rev-vdW-DF2 gives the reaction CH2NH2* → CH2NH* + H* on Si-terminated tetragonal WSi2(112) (remark: not checked against measurements) a reaction energy (each species adsorbed separately) of -0.30 eV.
DFT (r2SCAN) predicts that an In atom (neighbours O at 2.06, 2.10, 2.10, 2.28 and 2.36 Å; nearest metal Ga at 2.96 Å; 2.15 Å from the defect) at an O vacancy (charge +1; the missing O was bonded to 2 In and 1 Ga; nearest metals Ga at 1.9 Å, In at 2.1 Å, In at 3.0 Å, Ga at 3.7 Å and Ga at 3.7 Å) in amorphous-phase InGaZnO4 (remark: a learned potential made the glass; it may ionize in a larger cell; this form is never the stable one in HSE06) has a net s spin on the atom (in its PAW sphere) of 0.021 electrons, a net p spin on the atom (in its PAW sphere) of 0.023 electrons and a net d spin on the atom (in its PAW sphere) of 0.009 electrons.
r²SCAN+rVV10//rev-vdW-DF2 predicts that the decomposition of surface-bound CH3N(CH2)CH3 to surface-bound CH3N(CH)CH3 and hydrogen adatom on Ir(111) (remark: the same calculation in rev-vdW-DF2 missed its lab check) has an activation barrier from the adsorbed reactant of 0.35 eV.
harmonic transition-state theory on optB88-vdW//rev-vdW-DF2 gives the surface reaction Rh(CH2CHCH2)(CH2CHCH)(a) → Rh(CH2CHCH2)(a) + CH2CHCH(a) on Si-terminated MnP-structured RhSi(011) (axes b < a < c) (remark: the same calculation in rev-vdW-DF2 missed its lab check on barriers; the saddle has no imaginary mode on a rigid slab; the barrier may be too low, as DFT didn't follow the whole path) a log10 of the forward rate constant in s⁻¹ (200 °C) of 9.0, a log10 of the forward rate constant in s⁻¹ (300 °C) of 9.8, a log10 of the forward rate constant in s⁻¹ (400 °C) of 10.3 and a log10 of the backward rate constant in s⁻¹ (300 °C, per site at unit coverages) of 6.7.